Simulation summary

Sc4SiAsS2 in P2/m | TM | density of electronic states g(E) within roughly 0.4 eV on either side of the Fermi level: 0.283 states/eV per atom
orthorhombic Ge5MoN8 in Pmma, closely spaced impurity pair | r2SCAN (remark: doubtful) | pair binding energy (negative = bound): -1.194 eV
ScInF4 in P-1, Ga substituting for Sc, 1 in 6 | r2SCAN | substitution energy: 5.37 eV
cubic Cl3FrTl (110) in Fm-3m, film 15.6 angstroms in thickness | HSE06 | calculated electronic band gap: 2.26 eV
tetragonal SnVW in I4/mmm, Ti on the vanadium site, 1 in every 10 substituted | HSE06 | substitution energy: -0.14 eV
MoO2, (110) film, about 10 Å thick, with selenium in place of the outermost oxygen | HISS | WF: 4.96 eV
BaTa3NbO6 in Pmmm | vdW-DF-C09 | calculated electronic band gap: 0.00 eV
orthorhombic Au4GaLa2Si3 in C222, Al on the Si site (4-fold site), 1 in every 9 substituted | r2SCAN | unit-cell edge length a: 6.170 Å | unit-cell edge length b: 6.172 Å | unit-cell parameter c: 10.49 Å | mean distance between the dopant and its 4 nearest neighbours: 2.616 Å | per-atom volume change ΔV/V_0: 0.308 %
rhombohedral Au19Cu14Pt2 in R-3, pair in the far arrangement | PBEsol (remark: doubtful) | pair binding energy (negative = bound): 0.033 eV
monoclinic As2HfS2Zr in C2, neutral vacant Hf site, 30-atom supercell | optB88-vdW | density of electronic states g(E) within roughly 0.4 eV on either side of the Fermi level: 0.283 states/eV per atom
orthorhombic InIrO8Sc2 in Cmmm, neutral vacant O site (next to 1 Ir), vs. pure elements, 24 atoms/cell | MACE-MPA-0 (machine-learned potential) | defect formation enthalpy ΔH_f: 1.58 eV
hexagonal Mn5Si (10-10) in P-62m, film 14.7 angstroms in thickness | PBEsol (remark: doubtful) | net spin moment: 0.03 μB per atom
hexagonal Cu3Sn in P63/mmc, Pt on the Sn site, 1 in every 6 substituted | HSE06 (remark: doubtful) | substitution energy: -0.18 eV
trigonal GeO6SiSn in P312, neutral Li interstitial, vs. pure elements, 27 atoms/cell | LDA (remark: doubtful: it includes the strain energy of another functional's geometry) | defect formation enthalpy ΔH_f: -0.54 eV
tetragonal Ba2O6RuTi in I4/mmm, neutral antisite Ti on the Ba sublattice, vs. pure elements, 30 atoms/cell | BLYP (remark: doubtful: it includes the strain energy of another functional's geometry) | defect formation enthalpy ΔH_f: 1.35 eV
V2Si2O7 in Fd-3m | r2SCAN | maximum local spin moment: 1.687 μ_B